Compound  Space group  Case  Functional  Remark  Result
tetragonal protactinium nickel zinc germanide Pa$_2$Ni$_3$ZnGe$_4$  P-4m2, #115  -  r2SCAN meta-GGA  -  NN Ni–Ge separation 2.29 Å; NN Zn–Ge separation 2.45 Å; NN Pa–Ge separation 3.11 Å
TaNiAs  Pnma  electrons  r²SCAN with spin–orbit coupling  The undoped crystal's own electrons and holes change the coefficient by 10 μV/K or more up to 10²⁰ per cm³ at 300 K, up to 10²¹ at 600 K and up to 10²¹ at 900 K, and the second set's often at heavier doping and lower temperature too. Those values, of which some even have their sign reversed, hang on the overlap, and on giving electrons and holes the same relaxation time. r2SCAN can close a real gap. HSE06 gives these bands no gap  thermoelectric power at 900 K and a carrier density of 1e+18 cm⁻³ 11 uV/K; thermoelectric power at 900 K and a carrier density of 1e+19 cm⁻³ 10 uV/K; thermoelectric power at 900 K and a carrier density of 1e+20 cm⁻³ 3 uV/K; thermoelectric power at 900 K and a carrier density of 1e+21 cm⁻³ -50 uV/K
α-ZrNI  Pmmn  holes  r²SCAN with spin–orbit coupling  -  thermoelectric power at 900 K and a carrier density of 1e+18 cm⁻³ 665 uV/K; thermoelectric power at 900 K and a carrier density of 1e+19 cm⁻³ 469 uV/K; thermoelectric power at 900 K and a carrier density of 1e+20 cm⁻³ 289 uV/K; thermoelectric power at 900 K and a carrier density of 1e+21 cm⁻³ 163 uV/K
Nb2(PO4)3  C2/c  -  r2SCAN meta-GGA  -  mean onsite force constant of the niobium atoms 487 N/m; mean onsite force constant of the phosphorus atoms 918 N/m; mean onsite force constant of the oxygen atoms 328 N/m
trigonal TiLaSbO$_6$  P312, #149  -  r2SCAN meta-GGA  -  ordinary refractive index 2.113; index of refraction for c-polarized light 1.949
orthorhombic potassium platinum sulfide K$_2$PtS$_2$  Immm, #71  evaluated at temperature T = 300 K  r2SCAN meta-GGA  -  median group velocity of heat-carrying phonons along the direction of highest thermal conductivity 2.4 km/s; median τ$_{ph}$ (heat carriers, highest-κ direction) 5.6 ps
monoclinic AsS$_2$  C2, #5  -  r²SCAN+rVV10  without LO-TO splitting  maximum zone-center phonon frequency (no LO-TO splitting) 493 1/cm
orthorhombic TaGa$_2$SbO$_8$  Cmmm, #65  evaluated at temperature T = 300 K  r2SCAN meta-GGA  -  cubic anharmonic force as a percentage of the harmonic force at classical thermal displacements 13; percent 4-phonon contribution to τ⁻¹ of heat-carrying phonons 8; coherence contribution to lattice thermal conductivity in percent 4
cubic platinum indium oxide PtIn$_8$O$_8$  Fm-3m, #225  hole-type charge carriers  HSE06 with spin–orbit coupling  -  max. power factor/τ (T = 300 K) 17 ×10¹⁰ W/(m K² s); max. power factor/τ (T = 600 K) 20 ×10¹⁰ W/(m K² s); max. power factor/τ (T = 900 K) 20 ×10¹⁰ W/(m K² s)
MgZrRhAl  F-43m  -  r2SCAN meta-GGA  -  mean LO phonon frequency ω$_{LO}$ 28 meV
cubic barium magnesium iridium oxide Ba$_2$MgIrO$_6$  Fm-3m, #225  -  r2SCAN meta-GGA  -  mean onsite force constant of the barium atoms 114 N/m; mean onsite force constant of the magnesium atoms 126 N/m; mean onsite force constant of the iridium atoms 741 N/m; mean onsite force constant of the oxygen atoms 182 N/m
cubic cadmium scandium selenide CdSc$_2$Se$_4$  Fd-3m, #227  -  r²SCAN+rVV10 and r²SCAN  -  mean LO phonon frequency ω$_{LO}$ 32 meV
Mg2TeSe  Cm  -  r²SCAN+rVV10 and r²SCAN  signs depend on the cell's orientation  piezoelectric polarisation per unit strain, e$_{11}$ 0.22 C m⁻²; piezoelectric polarisation per unit strain, e$_{12}$ -0.08 C m⁻²; piezoelectric polarisation per unit strain, e$_{13}$ -0.11 C m⁻²; piezoelectric polarisation per unit strain, e$_{15}$ 0.08 C m⁻²; piezoelectric polarisation per unit strain, e$_{24}$ -0.17 C m⁻²; piezoelectric polarisation per unit strain, e$_{26}$ -0.08 C m⁻²
cubic manganese rhodium selenide MnRh$_2$Se$_4$  Fd-3m, #227  evaluated at temperature T = 300 K  r2SCAN meta-GGA  -  median heat-carrier MFP 130 nm; median group velocity of heat-carrying phonons 2.2 km/s; median lifetime of the phonons responsible for heat conduction 48 ps
Ba4MnSn3O12  Im-3m  -  r²SCAN+U  without LO-TO splitting  maximum zone-center phonon frequency (no LO-TO splitting) 746 1/cm
orthorhombic lithium terbium oxide LiTbO$_2$  Pnma, #62  -  r2SCAN meta-GGA  -  Li rms displacement from equilibrium along a, ⟨u_a²⟩^(1/2), at 298 K 0.106 Å; rms vibrational amplitude of Li in the b direction at 298 K 0.144 Å; Li c-axis RMS displacement at 298 K 0.093 Å; Tb rms displacement from equilibrium along a, ⟨u_a²⟩^(1/2), at 298 K 0.066 Å; rms vibrational amplitude of Tb in the b direction at 298 K 0.062 Å; Tb c-axis RMS displacement at 298 K 0.073 Å
monoclinic gallium titanium oxide Ga$_4$TiO$_8$  C2/m, #12  hole-type charge carriers  HSE06 with spin–orbit coupling  The holes are so heavy that they may hop rather than move in bands, which the calculation assumes  thermoelectric power at 900 K and a carrier density of 1e+18 cm⁻³ 872 uV/K; thermoelectric power at 900 K and a carrier density of 1e+19 cm⁻³ 674 uV/K; thermoelectric power at 900 K and a carrier density of 1e+20 cm⁻³ 476 uV/K; thermoelectric power at 900 K and a carrier density of 1e+21 cm⁻³ 281 uV/K
hexagonal Ti$_5$Ge$_3$C  P6$_3$/mcm, #193  -  r2SCAN meta-GGA  -  resistivity temperature coefficient α at 300 K 0.39 % per K; specific electrical resistance at 77 K 9.5 micro-ohm cm; electrical resistivity ρ at 300 K of a 8 nm wire oriented along the most favourable of the three axes 63 micro-ohm cm; current-weighted carrier mean free path ℓ (300 K) 2.8 nm; τ$_{Drude}$ (300 K) 9.3 fs; electronic thermal conductivity κ$_e$ at 300 K estimated using the Wiedemann-Franz law 9.8 W m⁻¹ K⁻¹
tetragonal calcium hafnium vanadium oxide CaHfV$_2$O$_8$  I-4m2, #119  -  r2SCAN meta-GGA  signs depend on the cell's orientation  ionic part of the EO coefficient r$_{13}$ 3.45 pm/V; ionic part of the EO coefficient r$_{51}$ 2.27 pm/V
orthorhombic calcium indium aluminum sulfide CaInAlS$_4$  Cmcm, #63  -  r2SCAN meta-GGA  -  clamped-ion dielectric permittivity ε(∞) 4.68; ε$_{ion}$ 5.18; refractive index 2.16; refractive index anisotropy (Δn) 0.138; reflectance R (hν < E$_g$) 0.135; electronic polarizability 22.3 Å³ per formula unit
hexagonal intermetallic ErPtSn  P-62m, #189  -  r2SCAN meta-GGA  -  free-carrier plasma frequency 3.1 eV; rms Fermi velocity √⟨v_F²⟩ 0.51 ×10⁶ m/s; density of states at the Fermi level for both spins 0.29 per eV per atom; Eliashberg coupling constant λ 0.22; transport electron-phonon coupling constant 0.25; median phonon energy weighted by α_tr²F(ω)/ω 9.8 meV
WOF3  P212121  at 300 K  r²SCAN+U  -  cubic anharmonic force as a percentage of the harmonic force at classical thermal displacements 18; percent 4-phonon contribution to τ⁻¹ of heat-carrying phonons 16; coherence contribution to lattice thermal conductivity in percent 10
Cu2CdSnSeS3  Cm  -  r2SCAN meta-GGA  -  root-mean-square displacement of Cu along one axis at 0 K 0.055 Å; root-mean-square displacement of Cd along one axis at 0 K 0.046 Å; root-mean-square displacement of Sn along one axis at 0 K 0.039 Å; root-mean-square displacement of Se along one axis at 0 K 0.043 Å; root-mean-square displacement of S along one axis at 0 K 0.052 Å
trigonal barium manganese niobium oxide Ba$_3$MnNb$_2$O$_9$  P-3m1, #164  evaluated at temperature T = 600 K  r²SCAN+U  -  wavenumber below which modes carry 50% of the heat in a polycrystal with 100 nm grains 81 1/cm; wavenumber below which modes carry 90% of the heat in a polycrystal with 100 nm grains 309 1/cm